Within HSE12s, a (10-10) slab of C14 V2Zr (13.4 Å thick film) is found to have a work function of 3.54 eV.
The (001) surface of BaIrP (space group Cmce) (3.8 Å film) was studied in GGA-PBEsol, where its ionization energy equals 4.57 eV.
Within HSE06 hybrid DFT, Li substituting for Ga (Li(Ga)) in GaTa2C MAX phase (site fraction 1/8) is found to have a density of states within about 0.4 eV of the Fermi level of 0.287 states/eV per atom.
Within PET-OMat-S (machine-learned potential), neutral Ga on the In site (Ga(In)) (next to 2 As and 2 Sb) in Ga3In2AsSb4 (space group Imm2) (30-atom cell, μi = μi(pure element)) is found to have a formation energy of -0.06 eV.